Within r²SCAN+rVV10 and HSE06, copper(II) hexafluoroantimonate (P-1) is found to have a ν of the strongest IR band of 501 cm⁻¹, an integrated intensity of the strongest infrared absorption band of 389 km/mol, a sum of infrared (IR) band intensities of 2956 km/mol and a highest polar LO phonon frequency of 725 cm⁻¹.